Simulation summary

α-cristobalite SiO2(101) with 4.9 single silanols per nm², surface O atom (bonded to H and Si, and to Zr of the adsorbate; 0.1 Å above the adsorbate-free surface's top heavy atom) beside intact adsorbed Zr(OEt)4, coverage 0.61 per nm²; PBEsol ΔSCF on r2SCAN+rVV10 geometries (remark: its lab check passed, but had no case like this); EB(O 1s) (adsorbate-free surface E_vac = 0, calibrated to one experimental line) 538.58 eV; binding energy offset of the oxygen 1s photoemission peak from the substrate's own peak 0.64 eV
baddeleyite-type HfO2, silver in an interstitial position (Ag(i)), charge +2, spin 1/2, about Ci symmetry, nucleus: Hf with 7 O at 2.04 to 2.22 Å, 2.99 Å from the atom with the most spin, mean of 2 alike; HSE06; net spin within the atom's Voronoi cell -0.006 electrons; d contribution to the site's PAW-sphere spin magnetisation -0.005 electrons
Si(100)(2×1) with two H atoms per dimer (one on each Si), etch step H(g) → H (on the site's neighbour Si), with the surface's Si-Si parted (the first reaction of H• near the Si-Si back bond of (*Si)2(*SiH)SiH; biaxially strained by +2%), in-plane cell area of 1.23 nm²; r2SCAN+rVV10; Δμ⊥ per cell (initial surface → adsorbed products, outward positive) -0.06 e Å
gas-phase ligand exchange Ti(N(CH3)2)2Cl2 + AlH3 → TiH(N(CH3)2)2Cl + AlH2Cl; ωB97X-D3(BJ); Ti-H bond length in the first product (bond formed by the reaction) 1.70 Å; Ti–H Mayer bond order in the first product (new bond) 0.93; Hirshfeld charge of Ti in the first product 0.43 e; length of the new aluminum–chlorine bond in the second reaction product 2.10 Å; Mayer bond order of the new Al-Cl bond in the second product 1.18; Hirshfeld atomic charge of Al in the second reaction product 0.52 e